First-principles data

With RPBE-D3//r²SCAN+rVV10, we obtain for Sn(NMe2)4 adsorbed on bare AlN(10-10) (coverage 0.59 per nm², reacted: split into SnC4H12N2 (on Al and N), C2H6N (on Al and N) and C2H6N (on Al), 2 Sn-N and 1 C-H bonds opened and 1 N-H bond formed) (remark: not checked against measurements; other products may be lower) a reactive adsorption energy from the gas (negative if exothermic) of -6.06 eV.
With r²SCAN+rVV10, we obtain for H2O2 on clean Si0.5Ge0.5(100), p(2×2) reconstruction with asymmetric (buckled) dimers (coverage 0.82 per nm², reacted: split into OH (on Ge and Si) and OH (on Si), 1 O-O bond opened) (remark: this method missed its lab check; one random arrangement of the alloy; other products may be lower) a reactive adsorption energy from the gas (negative if exothermic) of -6.22 eV.
With rev-vdW-DF2//r²SCAN+rVV10, we obtain for SiH2Cl2 adsorbed at the bare (101) facet of anatase-phase TiO2 (coverage 0.86 per nm², reacted: split into SiH2Cl (on O and Ti) and Cl (on Ti), 1 Si-Cl bond opened) (remark: not checked against measurements; other products may be lower) a reactive adsorption energy from the gas (negative if exothermic) of -1.28 eV.
Calculations on SiH2 on mono-Cl-terminated Si(100)-(2×1), both dimer atoms carrying one Cl each (coverage 0.85 per nm², reacted: SiH2Cl (with Cl from the surface, on Si)) with HSE06-D3//r²SCAN+rVV10 (remark: not checked against measurements; other products may be lower) yield a reactive adsorption energy from the gas (negative if exothermic) of -2.99 eV.
Calculations on the SiH2Cl2/NiSi(010) adsorption system, bare substrate, Pnma axes with b < a and b < c (coverage 0.89 per nm², reacted: split into SiH2Cl (on Ni and Si) and Cl (on Si), 1 Si-Cl bond opened) with vdW-DF2 (remark: not checked against measurements; the thin slab distorts; the surface is metastable, as it has a lower form; other products may be lower) yield a reactive adsorption energy from the gas (negative if exothermic) of -1.08 eV.
Calculations on dicobalt hexacarbonyl tert-butylacetylene adsorbed on bare bixbyite In2O3(111) (coverage 0.56 per nm², reacted: 2 of its C on 1 O, 1 of its Co on 1 O, 2 of its O on 1 In, rearranged, and in the adsorbate 2 Co-C bonds opened and 1 C-C, 1 Co-O and 1 Co-C bonds formed, and in the surface 3 In-O bonds opened) with rev-vdW-DF2//r²SCAN+rVV10 (remark: not checked against measurements; electrons probably enter the slab's conduction band, so it's sensitive to the cell and method; other products may be lower) yield a reactive adsorption energy from the gas (negative if exothermic) of -2.76 eV.
Calculations on adsorbed ZrCl4 on a fluorinated wz-ZnO (10-10) surface carrying 11.9 F atoms per nm² (coverage 0.75 per nm², reacted: split into ZrF2Cl3 (with F2 from the surface, on O and Zn) and Cl (on Zn), 1 Zr-Cl bond opened) with ωB97M-V//r²SCAN+rVV10 (remark: not checked against measurements; the surface is metastable, as it has a lower form; other products may be lower) yield a reactive adsorption energy from the gas (negative if exothermic) of -2.84 eV.
Calculations on H2(ads) on clean Cu(111) (coverage 1.14 per nm², reacted: split into 2 × H (on Cu), 1 H-H bond opened) with rev-vdW-DF2 (remark: the same calculation in r2SCAN+rVV10 missed its lab check; other products may be lower) yield a reactive adsorption energy from the gas (negative if exothermic) of -0.07 eV.
With RPBE-D3//r²SCAN+rVV10, we obtain for HF adsorbed on the hydroxylated monoclinic HfO2 (001) surface (7.6 bridging OH/nm²) (coverage 0.95 per nm², reacted: split into F (on Hf) and H (on O), 1 F-H bond opened) (remark: not checked against measurements; other products may be lower) a reactive adsorption energy from the gas (negative if exothermic) of -1.25 eV.
Calculations on Si2H6 on bare tetragonal rutile SnO2(110) (coverage 0.78 per nm², reacted: split into 2 × SiH3 (on O), 1 Si-Si bond opened) with rev-vdW-DF2//r²SCAN+rVV10 (remark: not checked against measurements; electrons probably enter the slab's conduction band, so it's sensitive to the cell and method; depends on the slab's thickness; other products may be lower) yield a reactive adsorption energy from the gas (negative if exothermic) of -4.20 eV.
With HSE06-D3//r²SCAN+rVV10, we obtain for CF on an a-SiO2 surface with an OH density of 4.1 nm⁻² (coverage 0.69 per nm², reacted: split into CO (with O from the surface, on Si) and F (on Si), 1 C-F bond opened) (remark: the same calculation in r2SCAN+rVV10 missed its lab check; one small patch, and a learned potential made the glass; the surface is metastable, as it has a lower form; other products may be lower) a reactive adsorption energy from the gas (negative if exothermic) of -2.35 eV.
Calculations on SiMe2(NMe2)2 adsorbed on bare W(110) (coverage 0.88 per nm², reacted: split into SiC5H15N2 (on W) and CH3 (on W), 1 Si-C bond opened) with vdW-DF2 (remark: the same calculation in r2SCAN+rVV10 missed its lab check; other products may be lower) yield a reactive adsorption energy from the gas (negative if exothermic) of -1.11 eV.
With r²SCAN+rVV10, we obtain for EtSH adsorbed on bare bixbyite Y2O3(111) (coverage 0.52 per nm², reacted: split into C2H5S (on Y) and H (on O), 1 S-H bond opened) (remark: not checked against measurements; other products may be lower) a reactive adsorption energy from the gas (negative if exothermic) of -2.73 eV.
Calculations on Hf(NEtMe)4 adsorbed on hydroxylated monoclinic ZrO2(-111), with 4.5 bridging OH per nm² (coverage 0.75 per nm², reacted: HfC12H33N4 (with H from the surface, on O and Zr)) with rev-vdW-DF2//r²SCAN+rVV10 (remark: not checked against measurements; other products may be lower) yield a reactive adsorption energy from the gas (negative if exothermic) of -2.04 eV.
Calculations on SiMe2(NMe2)2 adsorbed on bare θ-TaN(0001), ending in Ta (coverage 1.12 per nm², reacted: split into SiC4H12N (on Ta) and C2H6N (on Ta), 1 Si-N bond opened) with vdW-DF2 (remark: the same calculation in r2SCAN+rVV10 missed its lab check; the surface is metastable, as it has a lower form; other products may be lower) yield a reactive adsorption energy from the gas (negative if exothermic) of -1.80 eV.
Calculations on HfCl4 adsorbed on bare RuAl(110) (coverage 1.00 per nm², reacted: split into HfCl3 (on Al and Ru) and Cl (on Al and Ru), 1 Hf-Cl bond opened) with r²SCAN+rVV10 (remark: this method missed its lab check; other products may be lower) yield a reactive adsorption energy from the gas (negative if exothermic) of -2.67 eV.
Calculations on Zn(C2H5)2 on bare Ir(111) (coverage 0.98 per nm², reacted: split into ZnC2H5 (on Ir) and C2H5 (on Ir), 1 Zn-C bond opened) with r²SCAN+rVV10 (remark: this method missed its lab check) yield a reactive adsorption energy from the gas (negative if exothermic) of -2.87 eV.
Calculations on W(CO)6 adsorbate on a clean CoSi2(111) substrate ending in a Si/Co/Si trilayer (coverage 0.91 per nm², reacted: split into WC5O5 (on Co and Si) and CO (on Co), 1 W-C bond opened) with vdW-DF2 (remark: not checked against measurements; other products may be lower) yield a reactive adsorption energy from the gas (negative if exothermic) of -0.70 eV.
With HSE06-D3//r²SCAN+rVV10, we obtain for atomic Cl adsorbed on zinc-blende ZnS(110), with one H2S for each top Zn, a third of them split into SH and H (coverage 0.82 per nm², reacted: on 1 Zn, H2S came loose from the slab, and in the surface 1 S-Zn bond opened) (remark: not checked against measurements; the surface is metastable, as it has a lower form; other products may be lower) a reactive adsorption energy from the gas (negative if exothermic) of -1.69 eV.
With r²SCAN+rVV10, we obtain for HCl(ads) on clean Ti(0001) (coverage 0.84 per nm², reacted: split into Cl (on Ti) and H (on Ti), 1 Cl-H bond opened) (remark: this method missed its lab check; the slab's magnetism is unchecked; the slab's magnetism is probably much exaggerated) a reactive adsorption energy from the gas (negative if exothermic) of -4.15 eV.
With r²SCAN+rVV10, we obtain for HF adsorbed on hydroxylated hexagonal La2O3(0001), with 10.0 OH per nm² (coverage 0.83 per nm², reacted: split into F (on La) and H (on O), 1 F-H bond opened) (remark: not checked against measurements; one of several forms of this termination; the surface is metastable, as it has a lower form; other products may be lower) a reactive adsorption energy from the gas (negative if exothermic) of -1.75 eV.
With HSE06-D3//r²SCAN+rVV10, we obtain for Mo(CO)6 adsorbed on an amorphous Si3N4 surface carrying 4.3 NH2 and 4.3 NH groups per nm² (coverage 0.86 per nm², reacted: MoC6H2NO6 (with NH2 from the surface, on Si)) (remark: not checked against measurements; one small patch, and a learned potential made the glass; the surface is metastable, as it has a lower form; other products may be lower) a reactive adsorption energy from the gas (negative if exothermic) of -0.72 eV.
With r²SCAN+rVV10, we obtain for AlMe2(OiPr) adsorbed on bare Rh(111) (coverage 1.01 per nm², reacted: split into AlC4H10O (on Rh) and CH3 (on Rh), 1 Al-C bond opened) (remark: this method missed its lab check; counts from the monomer, though the vapour can be largely dimers; other products may be lower) a reactive adsorption energy from the gas (negative if exothermic) of -2.92 eV.
With r²SCAN+rVV10, we obtain for InMe3 adsorbed on bare C54-TiSi2(001) (coverage 0.64 per nm², reacted: split into InC2H6 (on Si and Ti) and CH3 (on Si), 1 In-C bond opened) (remark: not checked against measurements; the thin slab distorts; the surface is metastable, as it has a lower form; other products may be lower) a reactive adsorption energy from the gas (negative if exothermic) of -2.43 eV.
Calculations on NH2 on H-precovered Ru(0001) at one monolayer, H in fcc hollows (coverage 0.99 per nm², reacted: NH3 (with H from the surface, on Ru)) with RPBE (remark: not checked against measurements; other products may be lower) yield a reactive adsorption energy from the gas (negative if exothermic) of -2.29 eV.
With rev-vdW-DF2//r²SCAN+rVV10, we obtain for atomic N adsorbed on diamond(100)-(2×1), with one H on each dimer atom (coverage 0.99 per nm², reacted: NH (with H from the surface, on C)) (remark: not checked against measurements; other products may be lower) a reactive adsorption energy from the gas (negative if exothermic) of -3.25 eV.
Calculations on SiCl4 adsorbed on bare 4H-SiC(11-20) (coverage 0.93 per nm², reacted: split into SiCl3 (on C and Si) and Cl (on Si), 1 Si-Cl bond opened) with rev-vdW-DF2//r²SCAN+rVV10 (remark: the same calculation in r2SCAN+rVV10 missed its lab check; other products may be lower) yield a reactive adsorption energy from the gas (negative if exothermic) of -3.00 eV.
With r²SCAN+rVV10, we obtain for SiH3(NiPr2) on mono-Cl-terminated Ge(100)-(2×1), both dimer atoms carrying one Cl each (coverage 0.78 per nm², reacted: split into SiC6H16NCl (with Cl from the surface, unbound) and H (on Ge), 1 Si-H bond opened) (remark: not checked against measurements; other products may be lower) a reactive adsorption energy from the gas (negative if exothermic) of -1.02 eV.
With HSE06-D3//r²SCAN+rVV10, we obtain for ZnEt2 adsorbed on amorphous Al2O3 with 7.2 F per nm² (coverage 0.45 per nm², reacted: split into ZnC2H5 (on O) and C2H5 (on Al), 1 Zn-C bond opened) (remark: not checked against measurements; one small patch, and a learned potential made the glass; the surface is metastable, as it has a lower form; other products may be lower) a reactive adsorption energy from the gas (negative if exothermic) of -1.70 eV.
With rev-vdW-DF2, we obtain for O2 adsorbed on bare NiAl(110) (coverage 1.08 per nm², reacted: split into 2 × O (on Al and Ni), 1 O-O bond opened) (remark: the same calculation in r2SCAN+rVV10 missed its lab check) a reactive adsorption energy from the gas (negative if exothermic) of -6.51 eV.
With r²SCAN+rVV10, we obtain for Al(CH3)3 adsorbed on the bare IrO2(110) surface (coverage 0.83 per nm², reacted: split into AlCH3 (on Ir and O), CH3 (on O) and CH3 (on Ir), 2 Al-C bonds opened) (remark: this method missed its lab check; the thin slab distorts; counts from the monomer, though the vapour can be largely dimers; other products may be lower) a reactive adsorption energy from the gas (negative if exothermic) of -5.66 eV.
Calculations on SiMeCl3 adsorbed on bare TiN(100) (coverage 0.86 per nm², reacted: split into SiCH3Cl2 (on Ti) and Cl (on Ti), 1 Si-Cl bond opened) with rev-vdW-DF2 (remark: the same calculation in r2SCAN+rVV10 missed its lab check; other products may be lower) yield a reactive adsorption energy from the gas (negative if exothermic) of -2.11 eV.